1. Ni adsorbed on free-standing single-layer 2H-WTe2: dielectric-dependent range-separated hybrid r2SCAN most stable charge with Fermi level in mid gap 0.00 e, only stable charge 0.00 e
2. thermal Mo ALD on Mo(321) using sequential pulses of CpMo(CO)2(allyl), O3 and H2, doses: 10 Pa for 2 s then 100 Pa for 10 s then 100 Pa for 10 s, with 5 s purges: a mean-field microkinetic model on optB88-vdW//rev-vdW-DF2 (worse than guessing on published processes) (remark: this model missed its lab check; every site acts as a step edge in the model; the precursor already loosens a ligand as it lands; the model has no sink for the precursor's carbon, so any that stays limits growth; saturation is unsure, as dense layers rebuild the surface; self-limited growth) net Mo growth per cycle (400 °C) 2.8 atoms/nm²
3. amorphous In-Zn oxide (In:Zn = 5:1), O atom (bonded to 4 In at 2.10 to 2.26 Å), defect-free, quenched sample 4: HSE06 on r2SCAN geometries (remark: such values missed their lab check; a learned potential made the glass) quadrupole coupling C_Q of ¹⁷O 1.45 MHz
4. α-cristobalite SiO2(101) slab bearing 4.9 single silanols (≡Si-OH) per square nanometer of surface, band of the bend of OH bonded to Si (mixed with the Si-O stretch of OH bonded to Si; motion of the slab's own bonds; the lower in wavenumber of 2 such; one mode per cell) at the reacting site before the step O-SiMe3* + WF6 → O-WF5* + SiMe3F (earlier: SiMe3(NMe2) binds at O-H and loses NMe2 as HNMe2), 1.6 nm² surface cell: r2SCAN+rVV10 (remark: not checked against measurements) infrared intensity (per cell, field normal to the surface) 0.8 km/mol
5. scandium nitride (ScN) (Fm-3m, #225), cleavage fracture on (110) planes, cleaved between atomic layers 1.59 Å apart, each surface terminated by both Sc and N: PBEsol on rescaled r2SCAN geometries (remark: not checked against measurements) relaxed work of separation (both faces together, in the 1×1 cell) 5.80 J/m², rigid work of separation (both faces together, unrelaxed) 6.46 J/m², peak traction (in rigid separation, estimated at r2SCAN's peak opening) 41.3 GPa
6. alpha-Al2O3 (R-3c), C on Al's site next to Zn on Al's site, charge +3, spin 3/2, about C3 symmetry, nucleus: O with 4 Al at 1.83 to 2.04 Å, 2.72 Å from the atom with the most spin, mean of 3 alike: PBEsol on HSE06 geometries (remark: a state with opposed spins is lower; the ground state is unsure) isotropic ¹⁷O hyperfine coupling a -0.81 MHz, axial ¹⁷O hyperfine coupling b (A∥ = a + 2b) -2.48 MHz, quadrupole coupling eQVzz/h of ¹⁷O 1.33 MHz, net spin on the atom (in its Voronoi cell) 0.050 electrons
7. gold (Au) (Fm-3m, #225), suspended (111)-oriented film, 5 nm in thickness,, 21-layer slab at 300 K, current in the [1-21] direction: PBEsol on rescaled r2SCAN geometries (remark: not checked against measurements) ballistic conductance per width (Fermi level shifted by -0.2 eV) 52.8 G₀/nm, ballistic conductance per width (Fermi level shifted by -0.1 eV) 53.1 G₀/nm, ballistic conductance per width (Fermi level shifted by +0.1 eV) 54.3 G₀/nm, ballistic conductance per width (Fermi level shifted by +0.2 eV) 54.7 G₀/nm
8. bare Pt(111), Zn atom (in C2H5Zn; bonded to C, and to 3 Pt of the surface) of the adsorbed product of the step ZnEt2 → ZnEt* + Et*, coverage 0.94 per nm²: PBEsol ΔSCF on r2SCAN+rVV10 geometries (remark: not checked against measurements; the program warned about the relaxation's electronic state; the product may have lower forms) core-level Zn 2p3/2 binding-energy shift (relative to Zn bonded to 2 C in gaseous ZnEt2, after adding the adsorbate-free surface's work function) -1.89 eV
9. intermediate of the gas-phase silylation Hf(N(CH3)2)4 + SiHCl3 → Hf(N(CH3)2)3(SiCl3) + HN(CH3)2, singlet, whose only reacting bonds are the old Hf-N and the new H-N, off the path: r2SCAN-D4//ωB97X-D3(BJ) (remark: not checked against measurements) enthalpy at 298 K relative to the separated reactants -17.4 kJ/mol
10. 3C-gallium phosphide, Sn_P, charge 0, spin 1/2, about C1 symmetry, nucleus: Ga with 3 P at 2.35 to 2.36 Å and 1 Sn at 2.52 Å, 2.52 Å from the atom with the most spin: DD-PBE0 on HSE06 geometries net spin on the atom (in its Voronoi cell) 0.004 electrons
11. HfO2(-111) (monoclinic, hydroxylated, 2.3 terminal OH + 2.3 bridging OH + 2.3 H2O per nm²), surface O atom (bonded to H and Hf, and to Zr of the adsorbate; accepting an H bond from O, donating an H bond to O; 0.2 Å below the adsorbate-free surface's top heavy atom) beside reacted Zr(NMe2)4 (turned into C8H26N4Zr (with H2 from the slab, on O)), surface coverage 0.76 nm⁻²: HSE06 ΔSCF on r2SCAN+rVV10 geometries (remark: its lab check passed, but had no case like this; other products may be lower) core-level O 1s binding energy (from the vacuum level of the adsorbate-free surface, calibrated to one measured line) 536.35 eV, core-level O 1s binding-energy shift (relative to the substrate's own line) 1.62 eV
12. amorphous indium gallium zinc oxide with an atomic ratio of In:Ga:Zn = 2:1:2, O atom (neighbours In at 2.06 Å (which has 6 O), In at 2.08 Å (4 O), In at 2.16 Å (5 O)), pristine, quenched model 7, 1 eV broadening, energies calibrated against the measured ZnO peak: LAK with a full core hole on r2SCAN geometries (remark: not checked against measurements; a learned potential made the glass) peak cross-section of the O K-edge absorption (1st of 3 peaks) 0.92 Mb, peak cross-section of the O K-edge absorption (2nd of 3 peaks) 0.83 Mb, peak cross-section of the O K-edge absorption (3rd of 3 peaks) 0.60 Mb
13. an O vacancy with added F near the interface of SiO2 on relaxed Si0.5Ge0.5(001), 0.0 Å into the amorphous SiO2 from interface 1: TASK (remark: one site in one model; shallow levels aren't counted; its depth differs with its charge) stable charge with the Fermi level at the VBM of Si0.5Ge0.5 1 e, stable charge with the Fermi level at the CBM of Si0.5Ge0.5 -1 e
14. gas-phase dissociative electron attachment e⁻ + Y(NH2)(OEt)2 → Y(NH2)(OEt)⁻ + OEt: r2SCAN-D4//ωB97X-D3(BJ) (remark: not checked against measurements; a structure keeps a stray imaginary mode) thermochemical threshold energy at 0 K 3.96 eV
15. HfZrO4 (Pc), vacancy of O next to a vacancy of O, on the O site with 2 Hf + 1 Zr neighbours at a mean 2.11 Å and the O site with 2 Hf + 2 Zr neighbours at a mean 2.19 Å, net spin 1 μB at charge -1 and 0 μB at charge -2, in a metastable form at charge -1: HSE06 (remark: one charge is never the lowest (negative U); such energies were too low in their lab check) vertical photoionization energy (electron release from charge -2) 1.50 eV
16. reaction SiH4* → SiH3* + H* on Si-terminated NbSi2(10-12) precovered with 7.8 CH3 per nm², supercell area of 1.53 nm²: rev-vdW-DF2 (remark: this method missed its lab check on clean surfaces' barriers; the surface itself rearranges; the layer rearranges into a higher form than its reference, and a lower one may exist; may include a further rebuilding of the surface) activation barrier from the adsorbed reactant 0.05 eV, reverse activation barrier from the separately adsorbed products 0.68 eV, energy of the transition state less that on the clean surface, both relative to the gas 0.60 eV
17. BH3(ads) → BH2(ads) + H(ads) on Rh(211) with 1.7 nm⁻² of preadsorbed hexafluoroacetylacetonate, 1.78 nm² cell, hfac: hexafluoroacetylacetonate: optB88-vdW//rev-vdW-DF2 (remark: the same calculation in rev-vdW-DF2 missed its lab check on clean surfaces' barriers; the layer has a lower arrangement that the search missed; the search may have missed a lower arrangement of the layer; the clean surface's cell may differ in width) energy of the transition state less that on the clean surface, both relative to the gas 0.07 eV
18. amorphous InGaZnO4, O atom (of a hydroxyl; neighbours Ga at 1.91 Å (which has 4 O), Ga at 2.12 Å (5 O); H at 0.967 Å; 0.97 Å from the defect) at interstitial H (charge -1; as a hydroxyl; nearest metals Ga at 2.6 Å, Ga at 2.7 Å, In at 2.9 Å, Ga at 3.0 Å and Ga at 3.4 Å): r²SCAN (remark: not checked against measurements; a learned potential made the glass; metals trap two of the electrons, and in HSE06 such forms are almost never as stable as charge +1; includes a lasting rearrangement of the glass; without the cell's charged background, about 0.2 eV higher per unit of positive charge; with the core hole its sign may differ) initial-state O 1s binding-energy shift (relative to its element's mean in the defect-free film) 0.47 eV, initial-state O 1s binding-energy shift (relative to the same atom without the defect) 1.05 eV
19. outward diffusion of H at the Si-terminated C49-TiSi2(021) surface, axes a < c < b, the most weakly bound atom of an adsorbed layer of 9.8 H atoms/nm² (8 per cell), with the others left on the surface, from its most stable site 2.37 to 4.73 Å deep to that up to 2.37 Å deep, no tunneling: r2SCAN+rVV10 + harmonic transition-state theory on rescaled rev-vdW-DF2 geometries and vibrations (remark: not checked against measurements; the real surface would probably be partly covered by its own adatoms; metastable, as a structure with another adatom moved lies lower; a lower minimum on the inner side makes the barrier from there higher; the saddle leads to a state with another adatom moved) log10 of the rate constant in s⁻¹ (200 °C) 13.0, log10 of the rate constant in s⁻¹ (300 °C) 13.1, log10 of the rate constant in s⁻¹ (400 °C) 13.1
20. Si diffusion along the coincidence interface of Rh(111) with bcc Ta(110), commensurate 6:5 supercell, rotated 19.5°, with Ta strained -0.4%/-2.4%: PBEsol (remark: the same calculation in r2SCAN missed its lab check; an idealized interface; metastable, as the host can rebuild around the defect) energy of the pair of substitutional Si and a vacancy on Rh sites above the most stable state of Si there 1.34 eV
21. reaction Zr(C2H5)CpCl2* → ZrCpCl2* + C2H5* on Al-terminated D023-ZrAl3(110): rev-vdW-DF2 (remark: this method missed its lab check; a bond is so stretched that an adsorbate may be little more than its pieces) activation barrier from the adsorbed reactant 0.02 eV
22. single Nb atom on freestanding 1T-PtSe2 monolayer with two Se vacancies at nearest sites on opposite faces: RPBE on r2SCAN+rVV10 geometries (remark: the same calculation in r2SCAN+rVV10 missed its lab check; may not be converged; a lower state that displaces an atom of the sheet isn't counted) binding energy (at its deepest site, against the free atom, positive if bound) 6.16 eV
23. diamond(100)-(2×1), with one H on each dimer atom, after adsorbing 3.0 HCl per nm², removal of one surface atom as CH2(g), 1.01 nm² cell: rev-vdW-DF2//r2SCAN+rVV10 (remark: not checked against measurements; a rebuilt layer, which a real surface needn't reach; an upper bound) removal energy (at the easiest site found, with any ligands taken from the surface) 5.97 eV
24. (10-10) surface of AlN with one OH group bonded to each outermost aluminum and one hydrogen atom to each outermost nitrogen, loss peak (mostly the N-H stretch of weakly hydrogen-bonded NH bonded to three Al) in the infrared difference spectrum (after less before, reacting groups only, field normal to the surface, 20 cm-1 line width) of the step O-H* + MoO2Cl2 → O-MoO2Cl* + HCl, 0.9 nm² surface cell: r2SCAN+rVV10 (remark: the product may have lower forms) harmonic wavenumber 3331 cm-1
25. amorphous oxide of Ga and Zn in the atomic ratio 1:2, O atom (bonded to 1 Ga and 2 Zn; 2.54 Å from the defect) at an O vacancy holding two H (charge 0; as two H on metals; the missing O was bonded to 1 Ga and 3 Zn; nearest metals Ga at 1.7 Å, Zn at 2.2 Å, Zn at 2.4 Å, Zn at 2.5 Å and Zn at 3.3 Å): HSE06 on r2SCAN geometries (remark: such values missed their lab check; a learned potential made the glass; includes a lasting rearrangement of the glass) quadrupole coupling C_Q of ¹⁷O 4.89 MHz
26. amorphous indium gallium zinc oxide with an atomic ratio of In:Ga:Zn = 1:4:1, H atom (neighbours Ga at 1.58 Å (which has 3 O), Ga at 2.12 Å (4 O); nearest O at 2.67 and 2.78 Å) at interstitial H (charge -1; as H on metal; nearest metals Ga at 1.6 Å, Ga at 2.1 Å, In at 3.1 Å, Ga at 3.3 Å and Ga at 3.4 Å): HSE06 on r2SCAN geometries (remark: such values missed their lab check, which had only other elements; a learned potential made the glass; usually not the lowest form at this charge; includes a lasting rearrangement of the glass) quadrupole coupling C_Q of ²H 0.073 MHz, field-gradient asymmetry η 0.16
27. O vacancy near the interface of SiO2 on the polar faces of GaN, 1.2 Å inside the a-SiO2 layer, measured from interface 1 with the Ga-face (0001) of GaN: r²SCAN (remark: one site in one model; the same calculation in HSE06 missed its lab check) transition level above valence band of GaN (+2/0) 1.67 eV
28. amorphous oxide of In and Ga in the atomic ratio 1:2, O atom (bonded to 1 In and 2 Ga; 3.59 Å from the defect) at an O vacancy (charge 0; the missing O was bonded to 2 In and 1 Ga; nearest metals In at 1.6 Å, Ga at 1.8 Å, In at 2.7 Å, Ga at 3.0 Å and Ga at 3.3 Å): LAK on r2SCAN geometries (remark: such values missed their lab check; a learned potential made the glass) quadrupole coupling C_Q of ¹⁷O -3.17 MHz
29. aqueous deprotonation reaction [Sc(C6H4O2)(H2O)4]⁺ → [Sc(C6H4O2)(OH)(H2O)3] + H⁺, ligand, in any protonation state: catecholate: r2SCAN-D4/SMD//B3LYP-D4 with no outer waters and a literature proton hydration energy (remark: the same calculation in ωB97M-V/SMD missed its lab check; the method's mean absolute error on like measurements is 4.0 log units) pKa at 25 °C 5.4
30. ZrSiO4 (I41/amd), Al on Si's site next to N on O's site, charge +3, spin 1/2, about C1 symmetry, nucleus: O with 1 Si at 1.63 Å and 2 Zr at 2.16 to 2.23 Å, 3.17 Å from the atom with the most spin: r2SCAN on HSE06 geometries (remark: in a test radical the isotropic part was over 25% off the all-electron value) isotropic ¹⁷O hyperfine coupling a -1.74 MHz, axial ¹⁷O hyperfine coupling b (A∥ = a + 2b) -1.13 MHz
31. GaN(0001), with three Cl for every four top Ga atoms, one impact of a neutral 5 eV H atom, incident along the normal, aimed at a point 0.1 Å from the highest Ga atom, on a line that passes 1.78 Å from Cl 1.8 Å above the top and 1.85 Å from Cl 1.8 Å above the top, slab at 0 K, depths below the host's highest atom, negative above it: r2SCAN molecular dynamics (remark: one trajectory, not a mean) kinetic energy of the projectile (at 11.8 fs) 0.47 eV, kinetic energy of the projectile (at 14.4 fs) 4.68 eV, kinetic energy of the projectile (at 18.7 fs) 4.47 eV, kinetic energy of the projectile (at 20.9 fs) 4.55 eV, kinetic energy of the projectile (at 23 fs) 4.60 eV, kinetic energy of the projectile (at 27.2 fs) 4.61 eV
32. diamond cubic silicon (Fd-3m, #227), W_Si, charge -1, spin 1/2, about D2d symmetry, nucleus: Si with 4 Si at 2.35 to 2.36 Å, 7.71 Å from the atom with the most spin, mean of 4 alike: HSE06 (remark: the isotropic part lacks core polarization) isotropic ²⁹Si hyperfine coupling a -2.44 MHz, axial ²⁹Si hyperfine coupling b (A∥ = a + 2b) -0.15 MHz